compound & functional & result \\
\hline
Pnma LaYO3(100) on Pbam Bi2Al4O9(100) & r2SCAN+rVV10 & ideal work of separation (W$_{sep}$) 0.546 J/m²; shortest distance across the interface 2.25 Å; potential step due to the interface dipole 1.29 eV \\
P-3m1 PdTe2(0001) on Cmcm YGe(111) & r2SCAN+rVV10 & ideal work of separation (W$_{sep}$) 1.33 J/m²; shortest distance across the interface 2.62 Å; Φ(PdTe$_2$) − Φ(YGe) 1.13 eV \\